## LiInTe2 (space group P-3m1, no. 164), P = 4 GPa
DFT-r2SCAN results
cell volume per atom: 24.9 Å³ per atom

## MgCdTe2 (space group Pmn21)
DFT-r2SCAN results
enthalpy of formation: -0.81 eV atom⁻¹